DFT results

Within r2SCAN+rVV10, a single Br atom on free-standing monolayer 1H-MoS2 with two S vacancies, one per face, as close together as possible (remark: bonds of the sheet break open; new bonds form within the sheet; the atom probably desorbs more easily than it passes) is found to have a ZPE correction to the penetration barrier, from the adsorbed state of 0.00 eV.